First-principles data

trigonal Sc₃Pd₂Al₃Si (P31m), neutral Sc vacancy, 54 atoms per supercell, pure elements as reference | PET-OMat-S (machine-learned potential) | E_f 2.7 eV
tetragonal SnGeSi₅C (I4̄) | PBE0 | computed band-gap energy 1.7 eV